Computed values

DFT-PBE predicts that CdAl5 (P2/m) has a lattice parameter a of 5.117 Å, a cell parameter along the b axis of 2.892 Å, a unit cell dimension c of 7.198 Å, a ρ of 3.858 g/cm³, an average nearest-neighbor distance of 2.837 Å and an interaxial angle β in the conventional cell of 91.74 degrees.
DFT-PBEsol predicts that 2H-Si0.5Ge0.5 ((0001)-plane biaxial strain: +1%) has a lattice parameter a of 3.938 Å, a unit cell dimension c of 6.419 Å, a ρ of 3.880 g/cm³, an average nearest-neighbor distance of 2.409 Å, a shortest Ge nearest-neighbour distance of 2.409 Å and a maximum first-shell bond length around germanium of 2.413 Å.